Calculated properties

With r2SCAN+rVV10, we obtain for the reaction SiH4 → SiH3* + H* (dissociative adsorption) on bare monoclinic HfO2(-111) (1.31 nm² cell) a length of the new Si-O bond in the product of 1.63 Å and a length of the new H-Hf bond in the product of 1.85 Å.
Calculations on thermal ALD of ScSi on Sc/Si-terminated ScSi(010) (axes c < a < b) from Sc(N(CH3)2)3, then Si3H8 (doses: 10 Pa for 2 s then 100 Pa for 10 s, with 5 s purges) with a mean-field microkinetic model on rev-vdW-DF2 (worse than guessing on published processes) (remark: this model missed its lab check; the model has no silicide that is richer in Si; growth from the precursor alone may be false; the model has no sink for the precursor's carbon, so any that stays limits growth; saturation is unsure, as dense layers rebuild the surface; no growth of ScSi, with solid SiC favoured; that may be false, as this functional puts deposition too far uphill) yield a net Sc growth per cycle (100 °C) of 0.00 atoms/nm².
Calculations on an O atom (bonded to 3 Ga; 3.56 Å from the defect) at interstitial H (charge -1; as H on metal; nearest metals Ga at 1.7 Å, Ga at 1.8 Å, Ga at 2.7 Å, Ga at 3.2 Å and Ga at 3.2 Å) in amorphous oxide of In and Ga in the atomic ratio 1:5 with r²SCAN (remark: not checked against measurements; a learned potential made the glass; usually not the lowest form at this charge; without the cell's charged background, about 0.2 eV higher per unit of positive charge; with the core hole its sign may differ) yield an initial-state O 1s binding-energy shift (relative to its element's mean in the defect-free film) of -0.04 eV and an initial-state O 1s binding-energy shift (relative to the same atom without the defect) of 0.03 eV.
Calculations on an isolated Ir adatom at the A step of stepped Au(111) (square microfacet) with GGA-PBEsol (remark: the adatom is metastable, as it's lower once it enters or rearranges the surface) yield an energy at the step's foot relative to the terrace of -1.434 eV.